compound & symmetry & system & functional & remark & result \\
\hline
ordered GaTe0.25Se0.75 & P2/m, No. 10 & 2D slab, 1 layer & PBE+D3(BJ) & doubtful & ionization energy 5.4 eV \\
ordered Cd0.25Mg0.5Zn0.25Se & P-42m, No. 111 & - & WC & doubtful: it includes the strain energy of another functional's geometry & energy relative to the composition-weighted average of CdZn3Se4 and CdMg3Se4 in their P-43m forms 6.468 meV/atom \\
Pt2GeSi & Pmn21 & (100) surface, 7.3 Å film & GGA-PBEsol & doubtful: it includes the strain energy of another functional's geometry & specific surface energy 1.5 J m-2 \\
ScSnSe2I (100) surface & I-4m2, No. 119 & 9.0 Å film & GGA-PBE & - & CBM depth below vacuum 4.3 eV \\